First-principles data

the reaction Al(EtCp)(CH3)* → Al(CH3)* + (EtCp)* on Al-terminated RuAl(100) was studied in RPBE//rev-vdW-DF2 (remark: this method puts whole depositions too far uphill), where its reaction energy with each species adsorbed separately equals 0.08 eV. Within HSE06 on r²SCAN geometries, an O atom (bonded to 3 Ga; 3.95 Å from the defect) at interstitial H (charge -1; as a hydroxyl; nearest metals Ga at 2.4 Å, Ga at 2.7 Å, Ga at 2.8 Å, Ga at 2.9 Å and Ga at 3.1 Å) in amorphous Ga2O3 (remark: such values missed their lab check; a learned potential made the glass; metals trap two of the electrons, and in HSE06 such forms are almost never as stable as charge +1) is found to have a ¹⁷O C_Q of 5.38 MHz. Within rev-vdW-DF2//r²SCAN+rVV10, the reaction N-H* + SiHCl3 → N-SiCl3* + H2 on amorphous Si3N4, surface groups: 4.3 NH2/nm² + 4.3 NH/nm² (A = 1.16 nm² per cell) (remark: not checked against measurements; its edge-sharing tetrahedra may be unusually reactive; one patch of a glass that a learned potential made; other bonds change too; the slab has a lower form) is found to have an energy of the adsorbed products relative to the separated reactants of -1.04 eV, a reaction energy including product desorption, relative to the separated reactants of -0.95 eV and a byproduct desorption energy, E_des of 0.09 eV. Within DFT (r2SCAN), an O atom (bonded to 3 In and 1 Ga; 2.56 Å from the defect) at an O vacancy (charge 0; the missing O was bonded to 4 In; nearest metals In at 1.9 Å, In at 2.1 Å, In at 2.2 Å, In at 2.6 Å and In at 3.6 Å) in amorphous In-Ga-O with In:Ga = 2:1 (remark: not checked against measurements; a learned potential made the glass; it may ionize in a larger cell; with the core hole its sign may differ) is found to have an O 1s XPS binding energy shift (initial-state approximation) referenced to the mean of all O sites in the defect-free film of 0.33 eV and an initial-state chemical shift of the O 1s XPS binding energy from the same atom's defect-free value of 0.34 eV. SiBr2I(ads) → SiBrI(ads) + Br(ads) on TiSi(210) (Si termination, b < c < a setting) was studied in harmonic transition-state theory on rev-vdW-DF2 (remark: this method missed its lab check on barriers; the saddle is mainly another motion than the bond's breaking), where its 200 °C forward rate constant, log10(k/s⁻¹) equals 11.8, its 300 °C forward rate constant, log10(k/s⁻¹) equals 11.9, its 400 °C forward rate constant, log10(k/s⁻¹) equals 12.0 and its base-10 logarithm of the per-site reverse rate constant in s⁻¹ at 300 °C and unit coverages equals 9.4. Within PBEsol ΔSCF on r²SCAN+rVV10 geometries, a C atom (in CH3Al; bonded to 3 H and Al) of reacted AlHMe2 (split into CH3Al (on O), H (on Al) and CH3 (on Al)) on pristine α-Al2O3(0001) (θ = 0.73 nm⁻²) (remark: its lab check passed, but had no case like this; other products may be lower) is found to have a C 1s core-level binding energy (CLBE, from the surface's pre-adsorption vacuum level, aligned to one measured peak) of 288.23 eV. Within DFT (r2SCAN), Sn-doped monoclinic HfO2 (P21/c) with 6.25% of cation sites doped and uncompensated O vacancies on 1.56% of O sites (stress-free, Hf30Sn2O63 SQS supercell, one configuration) (remark: not checked against measurements) is found to have a one third of the trace of the static dielectric tensor at fixed strain of 18.5, an orientationally averaged ε∞ of 4.65, a lowest eigenvalue of the clamped static dielectric tensor of 15.2, a middle principal static relative permittivity at fixed strain of 19.4 and a largest principal static dielectric constant at fixed strain of 20.9. Within r²SCAN on r²SCAN+rVV10 geometries, one CO2 molecule in a-SiC:H with 42 at.% H (modeled as Si40C44H60) (remark: not checked against measurements; the glass is a bond-switching model; for the intact gas, which may also react with the glass) is found to have a solution energy at the most stable site (relative to the free gas, negative if bound, median of 5 cells) of 0.13 eV. polar Pca2₁ Hf0.5Zr0.5O2 containing Mn on 9.38% of cation sites together with compensating O-site vacancies on 4.69% of O sites (stress-free, Zr15Hf14Mn3O61 SQS supercell, one configuration) was studied in DFT (r2SCAN) (remark: not checked against measurements), where its orientationally averaged ε∞ equals 4.82. TS2 for cleavage of the Si–N bond of Si(NH2)2F–NHSiH3 (silicon nitride cluster model) by aqueous H3PO4 (1 further explicit water, etchant at 1 mol/L, associative path; at this point: 2 H transfers) was studied in ωB97M-V/SMD//B3LYP-D4, where its Si-N WBO (bond to leaving group) equals 0.81, its IAO charge on the central Si atom equals 1.83 e and its IAO partial charge of the leaving nitrogen atom equals -1.18 e. H diffusion toward the bulk at the Si-terminated IrSi(011) surface (axes b < a < c, 1.3 H atoms/nm², from its most stable site on the surface to that up to 2.15 Å deep, no tunneling) was studied in RPBE + harmonic transition-state theory on rescaled rev-vdW-DF2 geometries and vibrations (remark: not checked against measurements), where its log10 of the rate coefficient in 1/s at 200 °C equals -1.8, its log10 of the rate coefficient in 1/s at 300 °C equals 0.8 and its log10 of the rate coefficient in 1/s at 400 °C equals 2.6. Within optB88-vdW//rev-vdW-DF2, Si3H8 adsorbed on Si-terminated NiSi2(111) (remark: the same calculation in rev-vdW-DF2 missed its lab check on binding energies) is found to have an adsorption free energy in the harmonic approximation at 200 °C and 10 Pa of 0.60 eV, an adsorption free energy in the harmonic approximation at 300 °C and 10 Pa of 0.85 eV and an adsorption free energy in the harmonic approximation at 400 °C and 10 Pa of 1.09 eV. Within B2GP-PLYP-D3(BJ)//ωB97X-D3(BJ), the reaction SnH2Cl(g) → SnH2(g) + Cl(g) (remark: not checked against measurements) is found to have a BDE at 0 K of 2.80 eV. Within r²SCAN with HSE06 band edges, a Sb-for-As substitution (Sb_As) in AlAs (chemical potentials referenced to the elemental phases) (remark: not checked against measurements) is found to have a ΔHf (EF = E_VBM + Eg/2) of 0.98 eV and a most stable charge state with the Fermi level at midgap of 0.00 e. Ru at the Σ3 [1-10] symmetric tilt grain boundary with (111) boundary plane in bcc Mo (number of solute atoms per unit GB area = 1.45 nm⁻²) was studied in RPBE (remark: the same calculation in r2SCAN missed its lab check), where its impurity segregation energy at its preferred segregation site, relative to its preferred site in bulk molybdenum (negative if bound) equals -1.08 eV. Within r²SCAN+rVV10, HCl/Cl/Si0.5Ge0.5(100)-(2×1) with 1 ML Cl, i.e. one Cl per surface dimer atom (adsorbed as the whole molecule, 0.82 per square nanometre) (remark: not checked against measurements; one random arrangement of the alloy) is found to have an Ead (negative values indicate attraction to the surface) of -0.17 eV. h-BN-like AlN with 33.3% Er substitution on the cation sublattice, layers constrained to be planar (stress-free, Al32Er16N48 SQS supercell, one configuration) was studied in DFT (r2SCAN) (remark: not checked against measurements), where its cell length a equals 3.513 angstrom and its cell length c equals 4.536 angstrom. Within r²SCAN+rVV10, an O atom (in C6H21HfN3O4Ta; bonded to H and Ta; donating an H bond to O; one of 3 alike) of the adsorbed product of the step Ta-O-H* + Hf(NMe2)4 → Ta-O-Hf(NMe2)3* + HNMe2 (earlier: TaCl5 binds at O-H and loses Cl as HCl, then H2O replaces the grafted group's Cl with OH, releasing HCl (four times)) on α-cristobalite SiO2 (101) with silanol number αOH = 4.9 nm⁻² (single silanols) (θ = 0.61 nm⁻²) (remark: the product may have lower forms) is found to have an oxygen–hydrogen bond length of 0.97 angstrom, an oxygen–tantalum bond length of 1.89 angstrom, a H···O distance as donor D in D–H···O of 1.85 angstrom and a height along the surface normal, measured from the adsorbate-free slab's topmost heavy atom of 1.2 angstrom. Within hybrid DFT (HSE06), the near-interfacial N_Si defect with H incorporated in Al2O3-on-Si(001) (3.5 Å below the upper Al2O3/Si(001) interface (interface 1), in the Si) (remark: one site in one model; the passivant doesn't stay bonded at the defect) is found to have a total spin magnetic moment (q = 0) of 0.00 Bohr magnetons. Within ωB97M-V//r²SCAN+rVV10, the reaction C2F3O2* + H* → CF3COOH at a full inhibitor layer of CF3COOH (bound by CF3COOH + OH* → C2O2F3* + H2O; 4.2 per nm²) on amorphous HfO2 with 6.7 OH per nm² (1.19 nm² cell) (remark: r2SCAN+rVV10 missed its lab check on layers' densities and losses; one patch of a glass that a learned potential made) is found to have an energy barrier of 1.66 eV and a ΔE_rxn (separated products) of 1.59 eV. a single Rh atom adsorbed on Rh(111) with 23.8 preadsorbed B atoms per nm² (in-plane cell area 1.01 nm²) was studied in rev-vdW-DF2 (remark: the surface itself rearranges; the layer rearranges into a lower form than its reference; an adsorbed state may be short-lived; the layer has a lower arrangement that the search missed), where its Bader net charge Q_ads equals -0.29 e, its adsorption-induced work function change equals -0.35 eV and its maximum harmonic vibrational wavenumber of the adsorbate equals 219 cm-1. Within DFT (r2SCAN), wurtzite GaN co-doped with Ca (4.17% of cation sites) and Hf (4.17% of cation sites) (σ = 0, Ga44Ca2Hf2N48 SQS (one configuration), homogeneous P reversal, wurtzite → h-BN-like → inverted wurtzite) (remark: not checked against measurements) is found to have a transition-state energy for polarization switching, relative to the initial polar state of 419.1 meV per formula unit, a relative energy of the reversed state (initial state = 0, dopants not redistributed) of 3.5 meV per formula unit and a spontaneous polarisation along c, taken as half the switched charge of 128.8 μC cm⁻². dissociative electron attachment to gas-phase NH2I yielding NH2⁻ + I was studied in CCSD(T)//ωB97X-D3(BJ) (remark: not checked against measurements), where its reaction threshold energy from thermochemistry at 0 K equals 1.07 eV. Within optB86b-vdW on r²SCAN geometries, a Co interstitial defect (Co_i) in MoC (space group P-6m2) (remark: not checked against measurements) is found to have a solution energy of Co relative to bulk Co of 5.08 eV.